| Crystal | Symmetry | Method | Remark | Result |
|---|---|---|---|---|
| cubic Ba2AlNbO6 | Fm-3m | DFT (PBEsol) | - | shear modulus (VRH average) 103.3 GPa; Young's modulus (Voigt–Reuss–Hill average) 258.6 GPa; C11 272.2 GPa; C12 124.1 GPa; C44 129.1 GPa; highest zone-center phonon frequency of the computed cell 754.7 cm^-1 |
| tetragonal V4NbB4 | I4/m | PET-OMat-S (machine-learned potential) | - | shear modulus (VRH average) 130.6 GPa; Young's modulus (Voigt–Reuss–Hill average) 319.5 GPa; C11 444.8 GPa; C12 86.80 GPa; C13 46.96 GPa; C33 478.1 GPa |
| orthorhombic ZrHfTiO | Immm | MACE-MPA-0 (machine-learned potential) | - | shear modulus (VRH average) 46.31 GPa; Young's modulus (Voigt–Reuss–Hill average) 124.1 GPa; highest zone-center phonon frequency of the computed cell 392.7 cm^-1; mixing enthalpy with respect to Cmmm ZrTi2O and Cmmm ZrHf2O 1.393 meV atom⁻¹; Poisson's ratio νH in the Hill approximation 0.340; polycrystalline longitudinal sound velocity 4.731 km s⁻¹ |
| tetragonal W2MoPt | P4/mmm | PET-MAD-S 1.6 (machine-learned potential) | - | shear modulus (VRH average) 88.78 GPa; Young's modulus (Voigt–Reuss–Hill average) 239.3 GPa; C11 330.5 GPa; C12 231.0 GPa; C13 224.5 GPa; C33 337.3 GPa |
| cubic CoCu4In | F-43m | PET-OMat-S (machine-learned potential) | not the ground state | shear modulus (VRH average) 38.75 GPa; Young's modulus (Voigt–Reuss–Hill average) 104.9 GPa; C11 158.7 GPa; C12 99.22 GPa; C44 46.23 GPa; Poisson's ratio νH in the Hill approximation 0.353 |
| tetragonal Sr2AlNbO6 | P4/mmm | DFT (PBEsol) | - | shear modulus (VRH average) 114.4 GPa; Young's modulus (Voigt–Reuss–Hill average) 282.3 GPa; Poisson's ratio νH in the Hill approximation 0.234; polycrystalline longitudinal sound velocity 7.787 km s⁻¹; polycrystalline transverse sound velocity 4.588 km s⁻¹; θD from the mean sound velocity 662.0 K |
| cubic Pd7Cu | Fm-3m | GFN1-xTB (tight binding) | - | shear modulus (VRH average) 22.16 GPa; Young's modulus (Voigt–Reuss–Hill average) 63.12 GPa; C11 156.4 GPa; C12 128.8 GPa; C44 30.47 GPa; Poisson's ratio νH in the Hill approximation 0.424 |
| monoclinic Ga2SSeTe | Cm | PET-OMat-S+D3(BJ) (machine-learned potential) | - | shear modulus (VRH average) 18.04 GPa; Young's modulus (Voigt–Reuss–Hill average) 45.40 GPa; Poisson's ratio νH in the Hill approximation 0.258; polycrystalline longitudinal sound velocity 3.366 km s⁻¹; polycrystalline transverse sound velocity 1.921 km s⁻¹; θD from the mean sound velocity 215.4 K |
| cubic MgSc2Ag | Fm-3m | PET-OMat-S (machine-learned potential) | - | shear modulus (VRH average) 25.52 GPa; Young's modulus (Voigt–Reuss–Hill average) 67.13 GPa; C11 78.02 GPa; C12 51.83 GPa; C44 39.80 GPa; Poisson's ratio νH in the Hill approximation 0.315 |
| tetragonal Mn2CdZnO4 | I-42m | PET-OMat-S (machine-learned potential) | not the ground state | shear modulus (VRH average) 27.82 GPa; Young's modulus (Voigt–Reuss–Hill average) 76.74 GPa; C11 130.3 GPa; C12 99.26 GPa; C13 94.79 GPa; C33 117.6 GPa |
| tetragonal Fe3RuPt4 | I4/mmm | MACE-MPA-0 (machine-learned potential) | not the ground state | shear modulus (VRH average) 110.4 GPa; Young's modulus (Voigt–Reuss–Hill average) 286.4 GPa; highest zone-center phonon frequency of the computed cell 219.0 cm^-1; Poisson's ratio νH in the Hill approximation 0.297; polycrystalline longitudinal sound velocity 5.011 km s⁻¹; polycrystalline transverse sound velocity 2.693 km s⁻¹ |
| orthorhombic CoCuPd8 | Cmmm | EAM (force field) | - | shear modulus (VRH average) 51.77 GPa; Young's modulus (Voigt–Reuss–Hill average) 142.1 GPa; Poisson's ratio νH in the Hill approximation 0.372; polycrystalline longitudinal sound velocity 4.720 km s⁻¹; polycrystalline transverse sound velocity 2.130 km s⁻¹; θD from the mean sound velocity 295.5 K |